Simulation summary

PBEsol gives InMgZn (space group #12) a mean distance between the magnesium site and the 16 closest atoms of 3.331 Å.